Simulation summary

Q: What does LAK give for CdSnTeO6 (P312)?
A: The formation energy is -1.59 eV per atom.

Q: What does HSE06 give for Au3Ag2 (C2/m) (under an applied pressure of 8 GPa)?
A: The density of states within about 0.2 eV of the Fermi level is 0.209 states/eV per atom.

Q: What does PET-OMat-S (machine-learned potential) give for SbGaS3 (R3c)?
A: The formation energy is -0.32 eV per atom.

Task: estimate the WC result for TiRu2 (P-6m2).
Answer: density of states within about 0.2 eV of the Fermi level 1.204 states/eV per atom